DFT results

| compound | case | functional | remark | binding energy E$_b$ of the carbon 1s level with respect to the vacuum level of the surface without adsorbates (calibrated to one measured line) [eV] |
|---|---|---|---|---|
| hydroxylated α-quartz SiO$_2$(0001) (9.7 geminal OH/nm²) | C atom (in CH2; bonded to 2 H, and to O and Si of the surface) of reacted CH2 (turned into CH3O (with OH from the slab, on Si)), coverage = 0.70/nm2 | HSE06 ΔSCF on r2SCAN+rVV10 geometries | its lab check passed, but had no case like this; other products may be lower | 291.74 |